First-principles data

rhombohedral PtSc₆O₁₂ (R-3, no. 148)
functional: r2SCAN
remark: without LO-TO splitting
top optical phonon: 689 cm⁻¹

tetragonal CuHg₂BS₄ (I-4, no. 82)
functional: r2SCAN
remark: without LO-TO splitting
top optical phonon: 600 cm⁻¹

Sr2MnTiO6 (P4/mmm)
functional: r2SCAN+U
remark: without LO-TO splitting
top optical phonon: 788 cm⁻¹

Ca4Bi2Te (I-42d)
functional: r2SCAN+rVV10
remark: without LO-TO splitting
top optical phonon: 209 cm⁻¹

tetragonal Lu₂Pd₂Pb (P4/mbm, no. 127)
functional: r2SCAN
remark: has imaginary modes; without LO-TO splitting
top optical phonon: 170 cm⁻¹

monoclinic BaYCoMnO₅ (Cm, no. 8)
functional: r2SCAN+U
remark: without LO-TO splitting
top optical phonon: 540 cm⁻¹

rhombohedral AcHICl (R3m, no. 160)
functional: r2SCAN+rVV10
remark: without LO-TO splitting
top optical phonon: 981 cm⁻¹

monoclinic MnSbSe₄ (P2/m, no. 10)
functional: r2SCAN+rVV10
remark: without LO-TO splitting
top optical phonon: 271 cm⁻¹

Th3P4-type Nd₃Te₄
functional: r2SCAN+rVV10
remark: without LO-TO splitting
top optical phonon: 134 cm⁻¹

rhombohedral KSmSe₂ (R-3m, no. 166)
functional: r2SCAN+rVV10
remark: without LO-TO splitting
top optical phonon: 178 cm⁻¹

HfTi2O6 (C2/m)
functional: r2SCAN
remark: has imaginary modes; without LO-TO splitting
top optical phonon: 810 cm⁻¹

tetragonal AgMg₂InTe₄ (I-42m, no. 121)
functional: r2SCAN+rVV10
remark: without LO-TO splitting
top optical phonon: 258 cm⁻¹